Experiment gives unstrained CSi (3C, F-43m) an electron mass of 0.32 m_e (conductivity). Within PBEsol, zinc-blende CSi (-1.2% uniaxial strain along [001]) is found to have an electron effective mass of 0.29 mₑ. HfO8SiTi2 (Pm) was studied in PBEsol, where its electron effective mass equals 1.08 mₑ. Within r2SCAN+D3(BJ), ordered GaTe0.75Se0.25 (P3m1) (+1% uniaxial strain along [0001]) (remark: doubtful) is found to have an electron effective mass of 0.16 mₑ. Within PBE+D3(BJ), Al6As3P2Sb (Cm) (+1.6% uniaxial strain along [001]) (remark: doubtful) is found to have an electron effective mass of 0.16 mₑ. Within PBE, InO3Sc (R3c) (-0.75% biaxial strain in the (10-10) plane) is found to have an electron effective mass of 0.40 mₑ. Within r2SCAN, MgZrO3 (Cm) (-3.6% biaxial strain in the (001) plane) (remark: doubtful) is found to have an electron effective mass of 1.54 mₑ. Al3As4Ga3P2 (P3m1) (+3.38% shear strain between [1-100] and [0001]) was studied in optB88-vdW, where its electron effective mass equals 0.10 mₑ. Zn4S2SeTe (R3m) was studied in PBE (remark: doubtful: the gap is so narrow that the bands may be inverted), where its electron effective mass equals 0.10 mₑ. As measured, unstrained GaP (F-43m) has an electron mass of 0.35 m_e (298 K). Within PBEsol, wurtzite GaP (P6_3mc) (+2.4% uniaxial strain along [11-20]) (remark: doubtful) is found to have an electron effective mass of 0.33 mₑ. Within PBEsol, ordered Hf0.5Zr0.5O2 (Pmmn) (at 1.5 GPa) is found to have an electron effective mass of 0.88 mₑ. Within LDA, F6Rb2Sn (P-3) (+3.6% shear strain between [0001] and [1-100]) is found to have an electron effective mass of 0.61 mₑ. Within rev-vdW-DF2, O5SiW (Pm) (+1.5% biaxial strain in the (001) plane) (remark: doubtful) is found to have an electron effective mass of 2.44 mₑ.